DFT results

[r2SCAN+rVV10] R-3m PtCoO2(01-12) on P3121 Te(10-10): minimum atom–atom distance between film and substrate = 2.62 Å, interface dipole = 0.49 eV